Calculated properties

- Ti4N (space group Pm-3m): DFT-PBEsol enthalpy of formation -0.84 eV/atom
- InGa3N3Sb (space group P3m1, No. 156): r²SCAN+SOC enthalpy of formation -0.14 eV/atom